First-principles data

| Compound | Symmetry | Case | Theory | Remark | Result | lab value |
|---|---|---|---|---|---|---|
| FeCo2Ni | I-4m2 | (100) surface, 3.5 Å film | GGA-PBEsol | - | density of states within about 0.2 eV of the Fermi level 1.315 states/eV per atom; spin polarisation near the Fermi level -68.19 %; largest spin moment on one atom 2.915 μB | - |
| Mg2Hg | Pnma | (100) surface, 12.2 Å film | r²SCAN | - | work function 3.63 eV | - |
| tetragonal Fe2KAs2 | No. 139 | - | GGA-PBEsol | - | density of states within about 0.4 eV of the Fermi level 0.786 states/eV per atom; spin polarisation near the Fermi level -54.67 %; largest spin moment on one atom 0.813 μB | - |
| 3C-SiC | F-43m | (110) surface, 9.3 Å film, hydrogen-capped | GGA-PBE | - | ionization energy 5.10 eV | - |
| rhombohedral MoSeTe | No. 160 | 2D sheet, 1L | MACE-MPA-0+D3(BJ) (machine-learned potential) | - | energy of formation -0.35 eV/atom | - |
| orthorhombic ordered In0.2Al0.8As0.8Sb0.2 | No. 44 | (010)-oriented surface, 8.2 Å thick film | PBE+D4 | - | electron affinity 4.15 eV | - |
| rhombohedral ZnGeN2 | No. 160 | (11-20)-oriented surface, 4.8 Å thick film | GGA-PBE | - | electron affinity 5.01 eV | - |
| rhombohedral InB3P2Sb2 | No. 160 | (11-20)-oriented surface, 3.7 Å thick film | GGA-PBE | - | ionization energy 4.96 eV | - |
| tetragonal IrNa4O4 | No. 87 | (001)-oriented surface, 9.5 Å thick film | r²SCAN | doubtful | net moment 0.33 μB/atom | - |
| rhombohedral PbMgSSe | No. 160 | (11-20)-oriented surface, 6.1 Å thick film | PET-OMat-S (machine-learned potential) | - | surface energy 0.52 J/m2 | - |
| fcc Cu | - | (311)-oriented surface, 7.5 Å thick film | PET-MAD-S 1.6 (machine-learned potential) | - | surface energy 1.86 J/m2 | Cu (Fm-3m): mean surface energy = 1.72 J/m² (polycrystal) |
| tetragonal WZrTe8 | No. 89 | - | PET-OMat-S (machine-learned potential) | - | energy of formation -0.28 eV/atom | - |
| rhombohedral GeBi2Te4 | No. 160 | 2D sheet, 1L | rSCAN | - | calculated smallest direct gap 0.772 eV | bulk GeBi2Te4 (R-3m): optical gap = 0.23 eV (298 K) |
| NiO | Fm-3m | (110) surface, 4.3 Å film | rev-vdW-DF2 | doubtful | density of states within about 0.2 eV of the Fermi level 0.593 states/eV per atom | - |
| rhombohedral ordered SnS0.5Se0.5 | No. 166 | - | GGA-PBE | - | lattice constant a 4.200 Å; lattice constant c 20.63 Å | - |
| orthorhombic ordered Sn0.25Si0.75 | No. 51 | (100)-oriented surface, H-terminated 7.9 Å slab | r²SCAN | - | electron affinity 3.65 eV | - |